(0001)-oriented AlN with three-quarters of a monolayer of fluorine atoms, referenced to the topmost aluminum layer, surface F atom (bonded to Al; accepting an H bond from Br; 0.1 Å below the adsorbate-free surface's top heavy atom) beside intact adsorbed HBr, θ = 1.00 nm⁻²; r2SCAN on r2SCAN+rVV10 geometries (remark: the slab has an unscreened polarization field; at best metastable, as a reacted form is lower; a bond of the surface opens); atoms-in-molecules (AIM) charge on F in the ground state: -0.83 e; atoms-in-molecules (AIM) charge on F with the core vacancy present and its charge counted: -0.03 e